Task: estimate the r2SCAN+SOC result for VPd₄Au (Pmmm, #47).
Answer: anisotropy constant K 0.28 MJ/m³ and magnetic anisotropy energy (MAE) 0.16 meV per magnetic atom

Task: estimate the r2SCAN+SOC result for Sr₃Ti₂O₅F₄ (I4/mmm, #139).
Answer: intrinsic S at 900 K -198 uV/K

Task: estimate the HSE06 result for a Ge self-interstitial in Ca₄GeP₄ (P4₂/nmc, #137) (remark: further charges may be stable).
Answer: transition level ε(+/0) measured from the VBM 0.78 eV and transition level ε(+/0) measured down from the CBM 0.03 eV

Q: What does r2SCAN+rVV10 give for Cs₂LiHgBr₅ (Cmc2₁, #36)?
A: The electric field gradient asymmetry η at the lithium nucleus is 0.49, the EFG tensor eigenvalue Vzz for Hg is -22.7 ×10²¹ V/m² and the electric field gradient asymmetry η at the mercury nucleus is 0.48.